DFT results

A sheet of Bi2Sb4SeTe8 in C2/m (1 layer) was studied in r2SCAN+D4, where its E_vac − E_VBM equals 5.14 eV.
A (001)-oriented surface of AgNO3 (lunar caustic) in P21212 (10.2 Å slab) was studied in PBEsol, where its E_vac − E_VBM equals 6.40 eV.
The (100) surface of Fr4RbBr5 in Immm (7.7 Å film) was studied in r²SCAN, where its computed minimum direct band gap equals 3.933 eV.
Within PBEsol, the (110) surface of Pb2SSe in P4/nmm (12.3 Å film) is found to have a surface energy γ of 0.22 J m-2.
La2Pt4Al3Sn in P-4m2 was studied in r²SCAN, where its mean density of states in a window of roughly ±0.4 eV centred on EF equals 0.533 states/eV per atom.
A (110)-oriented surface of HfTiCoIn in P4mm (8.4 Å slab) was studied in vdW-DF2, where its mean density of states in a window of roughly ±0.2 eV centred on EF equals 0.986 states/eV per atom and its largest local magnetic moment (spin contribution) equals 0.000 Bohr magnetons.
Within HISS, the (100) surface of ScRhCuSi2 in I-4m2 (7.7 Å film) is found to have a vacuum work function of 4.24 eV.
Within BLYP, the (10-11) surface of Mg2Pd3Sn3 in P63/mcm (10.9 Å film) is found to have a mean density of states in a window of roughly ±0.2 eV centred on EF of 0.388 states/eV per atom.
A Sn dopant on an As site (9-fold site) in CsRb3Cu2As2 in Pm (Sn doping level: 25%) was studied in TASK (remark: doubtful), where its computed width of the largest electronic gap close to EF equals 1.054 eV.
Within AM05, a (11-20)-oriented surface of ordered Mg0.5Hg0.5I in R-3m (8.2 Å slab) (remark: doubtful: the cells may differ in a second way, such as a distortion that only some of them made, so their differences needn't come from the stated change) is found to have a computed minimum direct band gap of 2.798 eV.
Within HSE06, a (10-10)-oriented surface of TaIrAl in P-62m (19.3 Å slab) is found to have a vacuum work function of 4.56 eV.
The (0001) surface of Pt7Ag2 in P-31m (13.8 Å film) was studied in r2SCAN+SOC, where its mean density of states in a window of roughly ±0.2 eV centred on EF equals 1.069 states/eV per atom.
A Mo dopant on a Ge site in GeSb2Te4 (GST-124) in R3m (1-in-4 replacement) was studied in r2SCAN+rVV10, where its cell length a equals 4.221 Å, its c equals 42.49 Å, its average bond length at the dopant site (3 nearest neighbors) equals 2.825 Å and its relative variation of the volume per atom equals -0.967 %.
Within PBEsol, NiNb2S4Se2 in C2/m is found to have a mean density of states in a window of roughly ±0.4 eV centred on EF of 0.198 states/eV per atom.
Within MGGAC, a (11-20)-oriented surface of PtB (platinum monoboride) in P-3m1 (7.7 Å slab) is found to have a vacuum work function of 5.13 eV.
Sc2GaAl2N5 in F222 was studied in r²SCAN, where its volume per atom equals 12.2 Å³ per atom.